Calculated properties

Within PBE, the (111) facet of L12 PtCu3 (d_slab = 10.8 Å) is found to have a surface energy σ of 1.4 J/m2.
O substituting for N (site 3 of 6) in Ga5AlN6 in Cm (1 in 18) was studied in SevenNet-l3i5 (machine-learned potential), where its substitution energy E_sub equals -1.3 eV.
Within SevenNet-l3i5+D3(BJ) (machine-learned potential), a neutral Sn vacancy defect (Vac_Sn) in O6 Si2 Sn1 in C2/c (pure-element reservoirs, 36-atom supercell) is found to have an E_f of 11.5 eV.
Within RPBE, a two-dimensional (2D) nanosheet of S1 Te3 W2 (remark: doubtful) is found to have a conduction band minimum below the vacuum level of 4.5 eV.
Within r2SCAN, a (001) film of NbB (about 8 Å thick) is found to have a work function Φ of 3.4 eV.
SiSe2 (silicon diselenide) in Ibam was studied in PBE+D3(BJ), where its average electronic part of the relative permittivity equals 5.577 and its n_∞ (orientational average) equals 2.362.
The (0001) facet of hexagonal sodium bismuthide in P6_3/mmc (d_slab = 5.6 Å) was studied in PBEsol, where its work function Φ equals 3.5 eV.
Within SevenNet-0+D3(BJ) (machine-learned potential), a two-dimensional (2D) nanosheet of δ-gallium selenide in P6_3mc (N = 3 layers) is found to have an energy of cleavage of 0.3 J/m2.